DFT results

- ScAl₂C₂ in P3̄m1: r2SCAN density ρ 3.51 g/cm^3, energy above the lowest-energy combination of other phases 92 meV/atom, density of states at the Fermi energy 0.21 per eV per atom